DFT results

With PET-MAD-S 1.6 (machine-learned potential), we obtain for trigonal Zn₂Hg₄S₃Te₃ (space group No. 156) a Hill-averaged shear modulus G_H of 15.18 GPa, an E_VRH of 41.17 GPa, a single-crystal elastic constant C11 of 65.54 GPa, a single-crystal elastic constant C12 of 33.86 GPa, a single-crystal elastic constant C13 of 35.70 GPa and a single-crystal elastic constant C33 of 94.45 GPa.